First-principles data

With r2SCAN ΔSCF on HSE06 geometries, we obtain for a Si atom (bonded to 1 O at 1.66 Å and 3 Si at 2.35 to 2.39 Å; 5.2 Å from the defect's centre; 1.0 Å into the Si from the interface) at interstitial H (charge -1; 1.3 Å into the amorphous SiO2 from the interface) in a stack of SiO$_2$-covered Si(110) (remark: atoms' shifts narrowly missed their lab check; one small model of the interface; the frozen core made Si's shifts 12% too large in test molecules) a core-level Si 2p binding-energy shift (relative to the same atom without the defect) of -0.23 eV.